Calculated properties

We ran DFT (r2SCAN) on InLa<sub>4</sub>Ge (C2/c) and found that its atomic volume is 33 Å³/atom.
We ran r2SCAN+rVV10 on Cm<sub>2</sub>SiI<sub>2</sub> (P-3m1) and found that its atomic volume is 34 Å³/atom.
We ran r2SCAN+rVV10 on InBiS (Pnma) and found that its atomic volume is 29 Å³/atom.
When Sn<sub>5</sub>SbSe<sub>7</sub> (Cmcm) is calculated with r2SCAN+rVV10, the atomic volume is 27 Å³/atom.